[GGA-PBE] tetragonal AuInSb₂ (P4̄m2): density of states within about 0.2 eV of the Fermi level = 0.530 states/eV per atom, mean Fermi velocity = 6.356 10⁵ m/s, shear modulus (Hill average) = 6.60 GPa, Young's modulus (Hill average) = 18.87 GPa, elastic constant C11 = 61.36 GPa, elastic constant C12 = 30.70 GPa